Simulation summary

Formula	Space group	Functional	Remark	Result
HfZrO4	Cmmm	r²SCAN with HSE06 band edges	only lower bounds	p-type limit of EF − EV 0.99 eV; EC − EF at the n-type dopability limit -0.05 eV
NaVO2F2	P21	r²SCAN with HSE06 band edges	-	p-type limit of EF − EV 2.51 eV